Computed values

Within r2SCAN meta-GGA, a (010) slab of Na2Ru2O7 in Ima2 is found to have a work function of 5.18 eV.
A (001) slab of RaNb2O3 in I4/mmm was studied in r2SCAN meta-GGA, where its work function equals 1.09 eV.
Within r2SCAN meta-GGA, a (10-10) slab of La6Rh5 in P-31c is found to have a work function of 2.69 eV.
The (0001) surface of Al2CrTe4 in P-3m1 was studied in r2SCAN+rVV10, where its work function equals 3.53 eV.
A (001) slab of Y3Bi2O in P4/nmm was studied in r2SCAN meta-GGA, where its work function equals 3.71 eV.
A (0001) slab of Al2Ti2S7 in P-3m1 was studied in vdW-DF3-opt2, where its work function equals 7.20 eV.
Within r2SCAN meta-GGA, a (113) slab of Pt4Cu2ZnAl in P4/mmm is found to have a work function of 4.95 eV.
Within r2SCAN meta-GGA, a (221) slab of Sc6Ta2C7 in C2/m is found to have a work function of 3.86 eV.
Within r2SCAN meta-GGA, a (211) slab of cubic perovskite SrNbO3 is found to have a work function of 2.93 eV.
The (111) surface of ZrGaAl2 in P4/mmm was studied in DFT (PBEsol), where its work function equals 4.37 eV.
Within r2SCAN meta-GGA, the (100) surface of AcCo2Si2 in P4/nmm is found to have a work function of 3.65 eV.
A (210) slab of NiGaSi in F-43m (NSP calculation) was studied in r2SCAN meta-GGA, where its work function equals 4.46 eV.
A (111) slab of TaZnGa2 in Cmmm was studied in DFT (PBEsol), where its work function equals 4.52 eV.
Within r2SCAN meta-GGA, a (110) slab of LaAl3 (lanthanum trialuminide) in Cmcm is found to have a work function of 3.01 eV.
Within r2SCAN meta-GGA, a (100) slab of Ni5Al6 in Immm (NSP calculation) is found to have a work function of 4.81 eV.
A (10-13) slab of Zr2TiC2 in P-3m1 was studied in r2SCAN+rVV10, where its work function equals 3.45 eV.